{"compound": "NiFe2TiO6", "space_group": "Pc", "method": "r2SCAN+U", "ΔH_f [eV per atom]": -2.06}
{"compound": "VIrB", "space_group": "P-62m", "system": "no spin", "method": "r2SCAN", "ΔH_f [eV per atom]": -0.59}